Computed values

| crystal | system | theory | remark | result |
|---|---|---|---|---|
| (0001)-oriented β-Si3N4 with surface concentrations of 6.0 × 10¹⁴ NH2/cm² and 6.0 × 10¹⁴ NH/cm² | C atom (in C6H18HfN3; bonded to 3 H and C; one of 2 alike) of the adsorbed product of the step N-Hf(NEtMe)3* + NH3 → N-Hf(NH2)(NEtMe)2* + HNEtMe (earlier: Hf(NEtMe)4 binds at N-H and loses NEtMe as HNEtMe), adsorbed at an areal density of 0.67/nm² | HSE06 ΔSCF on r2SCAN+rVV10 geometries | not checked against measurements; the product may have lower forms | core-level C 1s binding-energy shift (relative to C bonded to 3 H and C in gaseous Hf(NEtMe)4) -1.61 eV |
| clean NiSi(010) (Pnma setting, b the shortest axis) | C atom (bonded to 3 H and C; 3.0 Å above the adsorbate-free surface's top heavy atom; one of 2 alike) of intact adsorbed AlEt3, adsorbed at an areal density of 0.89/nm² | r2SCAN ΔSCF on r2SCAN+rVV10 geometries | not checked against measurements; the thin slab distorts; the surface is metastable, as it has a lower form; at best metastable, as a reacted form is lower | core-level C 1s binding-energy shift (relative to C bonded to 3 H and C in gaseous AlEt3, after adding the adsorbate-free surface's work function) -1.49 eV; initial-state part of the C 1s shift (relative to C bonded to 3 H and C in gaseous AlEt3, after adding the adsorbate-free surface's work function) 0.60 eV; final-state (screening) part of the C 1s shift (relative to C bonded to 3 H and C in gaseous AlEt3, after adding the adsorbate-free surface's work function) -2.09 eV |
| clean RuAl(110) slab | C atom (bonded to 3 H and Si; one of 3 alike) of intact adsorbed SiMe3(NMe2), adsorbed at an areal density of 1.00/nm² | RPBE ΔSCF on r2SCAN+rVV10 geometries | not checked against measurements; the hole is probably overscreened in this small cell; a charge-transfer final state, so the main line may lie higher | core-level C 1s binding-energy shift (relative to C bonded to 3 H and Si in gaseous SiMe3(NMe2), after adding the adsorbate-free surface's work function) 0.07 eV |
| pristine ruthenium (0001) substrate | C atom (bonded to 3 H and Al, and to Ru of the surface; one of 2 alike) of intact adsorbed AlMe2Cl, adsorbed at an areal density of 0.99/nm² | r2SCAN ΔSCF on r2SCAN+rVV10 geometries | not checked against measurements; at best metastable, as a reacted form is lower | core-level C 1s binding-energy shift (relative to C bonded to 3 H and Al in gaseous AlMe2Cl, after adding the adsorbate-free surface's work function) -1.46 eV; initial-state part of the C 1s shift (relative to C bonded to 3 H and Al in gaseous AlMe2Cl, after adding the adsorbate-free surface's work function) 1.43 eV; final-state (screening) part of the C 1s shift (relative to C bonded to 3 H and Al in gaseous AlMe2Cl, after adding the adsorbate-free surface's work function) -2.89 eV |
| pristine molybdenum (110) substrate | C atom (bonded to 2 H and 2 C; C-C 1.52 Å) of intact adsorbed BuNH2, adsorbed at an areal density of 0.89/nm² | RPBE ΔSCF on r2SCAN+rVV10 geometries | not checked against measurements; the hole is probably overscreened in this small cell | core-level C 1s binding-energy shift (relative to C bonded to 2 H and 2 C in gaseous BuNH2, 1.52 and 1.52 Å from its heavy neighbours, after adding the adsorbate-free surface's work function) -0.91 eV |
| SiO2/4H-SiC (polar faces, model 4) | C atom (bonded to 1 C at 1.64 Å and 3 Si at 1.91 to 1.93 Å; 1.3 Å into the 4H-SiC from the interface at the Si face (0001) of 4H-SiC) in a stack | r2SCAN ΔSCF on HSE06 geometries | atoms' shifts narrowly missed their lab check; one small model of the interface | core-level C 1s binding-energy shift (relative to the mean line inside the 4H-SiC) 0.72 eV |
| clean NiAl(110) slab | C atom (bonded to 3 H and N) of intact adsorbed MeNH2, adsorbed at an areal density of 1.08/nm² | r2SCAN ΔSCF on r2SCAN+rVV10 geometries | not checked against measurements | core-level C 1s binding-energy shift (relative to C bonded to 3 H and N in gaseous MeNH2, after adding the adsorbate-free surface's work function) -0.51 eV; initial-state part of the C 1s shift (relative to C bonded to 3 H and N in gaseous MeNH2, after adding the adsorbate-free surface's work function) 1.80 eV; final-state (screening) part of the C 1s shift (relative to C bonded to 3 H and N in gaseous MeNH2, after adding the adsorbate-free surface's work function) -2.31 eV |
| clean TiN(100) slab | C atom (bonded to 3 H and N; one of 2 alike) of intact adsorbed SiMe3(NMe2), adsorbed at an areal density of 0.86/nm² | PBEsol ΔSCF on r2SCAN+rVV10 geometries | not checked against measurements; the hole is probably overscreened in this small cell | core-level C 1s binding-energy shift (relative to C bonded to 3 H and N in gaseous SiMe3(NMe2), after adding the adsorbate-free surface's work function) -1.37 eV |